compound, symmetry, functional, Drude plasma frequency [eV], root-mean-square Fermi velocity [×10⁵ m/s], ρλ [×10⁻¹⁶ Ω m²], minimum plasma energy ħω_p [eV], maximum plasma frequency [eV], ρλ product along the best axis [×10⁻¹⁶ Ω m²]
yttrium gallium selenide (Y4GaSe3), "Cmmm, No. 65", r²SCAN, 3.66, 5.98, 23.2, 3.47, 3.84, 21.3
hafnium nickel silicide (Hf4NiSi), "I422, No. 97", r²SCAN, 2.98, 2.58, 15.8, 2.66, 3.54, 13.3
nickel zinc silicide (Ni3Zn2Si), "Cmmm, No. 65", r²SCAN, 5.83, 5.67, 8.57, 5.45, 6.24, 8.05
TmPdAl, Pnma, r²SCAN, 3.76, 5.15, 19.0, 2.97, 4.30, 15.0
Y4NSeS2, "P2/m, No. 10", r²SCAN, 3.39, 4.99, 23.2, 2.64, 3.85, 19.4
MgMoRh2, P4/mmm, r²SCAN, 6.29, 5.97, 7.68, 6.19, 6.49, 7.35
hafnium gold arsenide (Hf6AuAs2), "P-62m, No. 189", r²SCAN, 3.30, 4.09, 18.9, 1.93, 5.02, 8.12
Ti4InC2Se, "P-6m2, No. 187", r²SCAN, 2.89, 4.24, 25.5, 2.10, 3.21, 20.2
tungsten molybdenum nickel phosphide (WMoNiP3), "C2/m, No. 12", r²SCAN, 2.60, 2.97, 23.3, 2.22, 3.02, 18.1
lanthanum ruthenium indium boride (LaRu2In2B), "P4/mmm, No. 123", r²SCAN, 2.63, 4.04, 30.6, 2.43, 3.00, 27.3
thulium ruthenium germanide (TmRuGe), "Pnma, No. 62", r²SCAN, 3.12, 2.96, 16.1, 2.23, 3.95, 11.0
calcium silver antimonide (Ca2AgSb2), "C2/m, No. 12", r2SCAN+rVV10, 1.63, 5.89, 122, 0.82, 2.46, 58.1